Calculated properties

Within r²SCAN-D4/SMD//B3LYP-D4 with 12 explicit outer waters, H⁺ release from aqueous [LaF$_2$(H$_2$O)$_6$]⁺ with elimination of H$_2$O to form dissolved [LaF$_2$(OH)(H$_2$O)$_4$] (remark: the same calculation in ωB97M-V/SMD missed its lab check; the method's mean absolute error on like measurements is 2.6 log units) is found to have a pKa at 25 °C of 10.3.
Within transition-state theory with Eckart tunneling on PBE0-D3(BJ)//ωB97X-D3(BJ), the gas-phase protolysis Ta((CH3)3CN)(N(CH3)2)3 + (CH3)2NNH2 → Ta(CH3N(CH3)NH)((CH3)3CN)(N(CH3)2)2 + HN(CH3)2 (remark: the same calculation in ωB97M-V missed its lab check on rates) is found to have a log10 of the rate constant in cm³ molecule⁻¹ s⁻¹ (100 °C, high-pressure limit) of -18.8, a log10 of the rate constant in cm³ molecule⁻¹ s⁻¹ (200 °C, high-pressure limit) of -18.4, a log10 of the rate constant in cm³ molecule⁻¹ s⁻¹ (300 °C, high-pressure limit) of -18.1 and a log10 of the rate constant in cm³ molecule⁻¹ s⁻¹ (400 °C, high-pressure limit) of -17.8.
Within r²SCAN on r²SCAN+rVV10 geometries, one triplet O2 molecule in glassy Y$_2$O$_3$ (at one supercell's bottleneck, with a closest O–O contact of 2.12 Å and its centre 1.78 Å from the nearest atom of the empty host) (remark: not checked against measurements; a learned potential made the glass; bonds of the glass change; the search can miss sites where the gas takes an electron or reacts; for the intact gas, which may also react with the glass; the gas reacts beyond the saddle; the gas is partly an ion, which semilocal DFT favours; some of the gas's spin passes to the glass; a lower path may be missing; the top is approximate, as no saddle converged) is found to have a barrier to permeation (highest point of the easiest path through the glass, relative to the free gas) of 3.25 eV.
The silicon–zinc complex (SiIn–ZnIn) in bixbyite In$_2$O$_3$ (charge 0, C1 symmetry, local vibrational mode: the 3rd highest of 4 found about its light atoms) was studied in r2SCAN (remark: its lab check passed, but had no case like this; the structure may be metastable in r2SCAN), where its harmonic wavenumber equals 748 cm-1, its harmonic wavenumber (³⁰Si in place of ²⁸Si at the defect's Si) equals 740 cm-1 and its harmonic wavenumber (¹⁸O in place of ¹⁶O at an O 1.69 Å from the defect's Si) equals 725 cm-1.
Within r2SCAN, iron on the germanium site (FeGe) in rutile GeO$_2$ (P4$_2$/mnm) (ground-state structure at each charge state q) (remark: the supercell may bias an open shell's anisotropy; not checked against measurements) is found to have a slope of the formation energy with tensile biaxial strain in the (001) plane (charge -1, Fermi level at the valence band top) of -84 meV/% and a slope of the formation energy with tensile strain under uniaxial stress along [100] (charge -1, Fermi level at the valence band top) of -22 meV/%.
A surface Ta atom (bonded to 10 Ta, and to O of the adsorbate; 0.1 Å above the adsorbate-free surface's top heavy atom; Ta-Ta 2.76 to 3.51 Å, Ta-adsorbate O 2.44 Å) beside intact adsorbed hexafluoroacetylacetone (enol) on bare Ta(110) (coverage 0.81 per nm²) was studied in r²SCAN on r²SCAN+rVV10 geometries, where its Bader charge of Ta (ground state) equals -0.01 e and its Bader charge of Ta (with the core hole, counting its charge) equals -0.66 e.
gaseous Co(acac)(CO) (name: (acetylacetonato)(carbonyl)cobalt) was studied in ωB97M-V//ωB97X-D3(BJ) (remark: not checked against measurements; spin-contaminated), where its anion vertical detachment energy equals 1.06 eV.
Within r²SCAN+rVV10, a free-standing (110) slab of zinc blende (F-43m) GaN, 10 cation layers thick (indexed using lattice parameters 4.5, 4.5 and 4.5 Å, 2×2 simulation cell, 3 HF per 57 Å² added to each of the two surfaces) (remark: not checked against measurements) is found to have an effective coordination number in cation layer 1 (counted from the surface, mean of both faces) of 3.7, an effective coordination number in cation layer 2 (counted from the surface, mean of both faces) of 4.0, an effective coordination number in cation layer 3 (counted from the surface, mean of both faces) of 4.0, an effective coordination number in cation layer 4 (counted from the surface, mean of both faces) of 4.0 and an effective coordination number in cation layer 5 (counted from the surface, mean of both faces) of 4.0.
The reaction NH3(g) → NH2* + H* (dissociative adsorption; NH2 goes to the B atom and H to the N atom) at two bonded surface atoms (bare B and bare N) on adsorbate-free GaN(10$\bar{1}$0) (lateral cell area of 1.32 nm²) was studied in transition-state theory on r²SCAN+rVV10 (remark: this method missed its lab check on barriers; a higher saddle may lie on the way; the adsorbed state is at another site), where its log10 of the rate constant of crossing the barrier in s⁻¹ (from the adsorbed state, 700 °C) equals 4.4, its log10 of the rate constant of crossing the barrier in s⁻¹ (from the adsorbed state, 900 °C) equals 5.9 and its log10 of the rate constant of crossing the barrier in s⁻¹ (from the adsorbed state, 1100 °C) equals 7.0.
Within r2SCAN, an In dangling bond (backed by two As and two O) near the Al$_2$O$_3$/In-terminated InAs(001) interface (1.0 Å into the InAs from interface 1, the upper cation-terminated (001) face of InAs against Al2O3, total charge +1, reaction: In-H + H on an anion → bare In + H2) (remark: one path at one site in one model; may include a change elsewhere in the stack; the reactants have a lower arrangement; not checked against measurements) is found to have a forward barrier of 0.04 eV and a reaction energy (final less initial state) of -1.20 eV.
interstitial Sb in amorphous Si$_3$N$_4$ (q = 0, average of the lowest-energy sites of the cells) was studied in r²SCAN+rVV10 on r²SCAN geometries (remark: not checked against measurements; a learned potential made the glass; charge or spin leaves the guest in some cells; the guest binds to a flaw of the glass in some cells), where its solution energy (against a free Sb atom) equals 0.18 eV.
Within r²SCAN+rVV10, one Ta atom adsorbed on a freestanding 1H-MoS$_2$ monolayer bearing one upper-surface V_S, at 2% biaxial tension (at the saddle point for penetration through the sheet) is found to have a deformation energy of the sheet of 6.14 eV.
A Ga atom (with a share of the trapped electrons; neighbours O at 1.88, 1.96, 2.00 and 2.22 Å; nearest metal In at 2.86 Å; 1.57 Å from the defect) at an O vacancy with one H 2.1 Å away (charge -1; as H on metal; the missing O was bonded to 2 In and 1 Ga; the metals nearest to the vacant site are Ga at 1.6 Å, In at 2.0 Å, In at 2.2 Å, In at 3.7 Å and Ga at 3.7 Å) in a-In-Ga-O (cation ratio In:Ga = 1:1) was studied in HSE06 on r²SCAN geometries (remark: such values missed their lab check; a learned potential made the glass; it may ionize in a larger cell; metals trap two of the electrons, and in HSE06 such forms are almost never as stable as charge +1), where its quadrupole coupling C_Q of ⁷¹Ga equals -20.0 MHz and its field-gradient asymmetry η equals 0.71.
An O atom (bonded to 2 In and 1 Zn; 3.10 Å from the defect) at an O vacancy holding one H (charge +1; as H on metal; the missing O was bonded to 2 In and 2 Zn; nearest metals Zn at 1.9 Å, In at 2.2 Å, In at 2.4 Å, Zn at 2.7 Å and Zn at 3.6 Å) in a-In-Zn-O (cation ratio In:Zn = 1:5) was studied in HSE06 on r²SCAN geometries (remark: such values missed their lab check; a learned potential made the glass), where its quadrupole coupling C_Q of ¹⁷O equals 5.03 MHz.
gaseous Ni(MeCp)F (name: fluoro(methylcyclopentadienyl)nickel) was studied in binary-encounter-Bethe (BEB) theory on G0W0 levels//ωB97X-D3(BJ) (remark: not checked against measurements), where its electron-impact ionization rate coefficient (Maxwellian electrons, kT = 2 eV) equals 4.1e-16 m³/s, its electron-impact ionization rate coefficient (Maxwellian electrons, kT = 3 eV) equals 3.2e-15 m³/s, its electron-impact ionization rate coefficient (Maxwellian electrons, kT = 5 eV) equals 2.1e-14 m³/s and its electron-impact ionization rate coefficient (Maxwellian electrons, kT = 10 eV) equals 1.1e-13 m³/s.
MoF$_6$ on an aminated monoclinic HfO$_2$(001) slab with 3.8 bridging NH$_2$ and 3.8 bridging OH per nm² (adsorbed without dissociation, 0.95/nm²) was studied in HSE06-D3//r²SCAN+rVV10 (remark: not checked against measurements; the surface is metastable, as it has a lower form; at best metastable, as a reacted form is lower in r2SCAN+rVV10), where its adsorption energy (negative if bound) equals -1.27 eV.
Within LAK on r²SCAN geometries, AlP (F-43m) with Sn replacing 1.56% of the Al atoms (3.8×10²⁰ cm⁻³) (neutral dopants arranged periodically, fixed undoped r2SCAN cell, without spin-orbit interaction) (remark: the same calculation in HSE06 missed its lab check) is found to have a computed change in the band gap on doping (between the host-like band edges) of -0.015 eV.
Palladium on the titanium site (PdTi) in rutile TiO$_2$ (P4$_2$/mnm) (charge +1, spin 1/2, about C1 symmetry, nucleus: O with 3 Ti at 1.92 to 2.05 Å, 2.76 Å from the atom with the most spin, mean of 2 alike) was studied in PBEsol on HSE06 geometries (remark: a lower, rearranged state exists), where its isotropic ¹⁷O hyperfine coupling a equals -1.69 MHz, its axial ¹⁷O hyperfine coupling b (A∥ = a + 2b) equals -4.66 MHz, its quadrupole coupling eQVzz/h of ¹⁷O equals 0.98 MHz and its net spin on the atom (in its Voronoi cell) equals 0.028 electrons.
Within r²SCAN+rVV10, the polar Pca2₁ phase of Hf$_{0.5}$Zr$_{0.5}$O$_2$ with 18.8 cat.% Ho and compensating vacancies on 4.69% of O sites (fully relaxed, single Hf$_{13}$Zr$_{13}$Ho$_6$O$_{61}$ SQS) (remark: the polar phase is strongly distorted; a more distorted form of the stress-free polar phase is lower) is found to have a volume per cation site of 34.42 Å³ and a mean polar displacement of the anions from their fluorite sites of 0.184 Å.
Within PBEsol with a finer k-mesh on r²SCAN+rVV10 geometries, a Pca21 ZrO$_2$(001) capacitor with SrO-terminated SrVO$_3$(001) electrodes under short-circuit boundary conditions (8 cation planes, electrodes of cubic perovskite SrVO$_3$ strained to the film lattice, abrupt interfaces and one polar domain, P referenced to centrosymmetric cubic fluorite) (remark: the same calculation in r2SCAN+rVV10 missed its lab check; the electrode is strained by up to 6.3%; sensitive to spin; includes any change in the interface's bonding) is found to have a change in the electron barrier on polarization switching (pointing away from the electrode minus toward it) of -0.59 eV.
CH$_3$C(CH$_2$)CH$_3$ adsorbed on the Si-terminated Mo$_3$Si(110) surface precovered with 14.8 Si atoms/nm² (lateral cell area: 1.35 nm²) was studied in rev-vdW-DF2 (remark: the surface itself rearranges; the layer rearranges into a higher form than its reference, and a lower one may exist; an adsorbed state may be short-lived; the layer has a lower arrangement that the search missed), where its shortest bond from adsorbate C to surface Si equals 1.92 Å and its longest C-C bond length within the adsorbate equals 1.55 Å.
Within r²SCAN on HSE06 geometries, the magnesium–vacancy complex (MgAl–VO) in theta-Al$_2$O$_3$ (charge 0, spin 1/2, on the O site with 3 Al at a mean 1.83 Å and the Al site with 6 O at a mean 1.93 Å, about C1 symmetry, nucleus: O with 3 Al at 1.80 to 1.95 Å and 1 Mg at 2.10 Å, 4.24 Å from the atom with the most spin) (remark: this charge is never the stable one; in a test radical the isotropic part was over 25% off the all-electron value) is found to have an isotropic ¹⁷O hyperfine coupling a of -16.5 MHz and an axial ¹⁷O hyperfine coupling b (A∥ = a + 2b) of -2.75 MHz.
Within PBEsol, randomly placed Co vacancies in Co2Si (Pnma) (12.0 per 100 lattice sites, or 18% of the Co sites, begun with parallel moments) (remark: any ferromagnetism of this host is weak, and may not be real; a cell changed shape, which a film might not allow) is found to have a density of states at the Fermi level of 0.85 states/(eV atom).
Within r2SCAN, an O atom (bonded to 3 Ga; 2.66 Å from the defect) at interstitial H (charge -1; as a hydroxyl; nearest metals Ga at 2.3 Å, Ga at 2.5 Å, Ga at 2.7 Å, Ga at 2.8 Å and Ga at 3.0 Å) in amorphous Ga2O3 (remark: such values missed their lab check; a learned potential made the glass; metals trap two of the electrons; includes a lasting rearrangement of the glass) is found to have a quadrupole coupling C_Q of ¹⁷O of 5.52 MHz and a field-gradient asymmetry η of 0.41.